Simulation summary

1. OH-terminated m-ZrO2(-111) (4.5 bridging OH nm⁻²), surface Zr atom (bonded to 7 O, and to N of the adsorbate; 1.1 Å below the adsorbate-free surface's top heavy atom) beside the adsorbed product of the step O-H* + O-Hf(C5H5)(NMe2)2* → (O)2Hf(C5H5)(NMe2)* + HNMe2 (earlier: HfCp(NMe2)3 binds at O-H and loses NMe2 as HNMe2), areal coverage of 0.75 per square nanometer: PBEsol ΔSCF on r²SCAN+rVV10 geometries (remark: its lab check passed, but had no case like this; its calibration, in a metal, may not carry over; the product may have lower forms; less sure for a transition metal in a compound) Zr 3d5/2 binding energy (referenced to the vacuum level of the adsorbate-free surface, calibrated to one measured line) 186.01 eV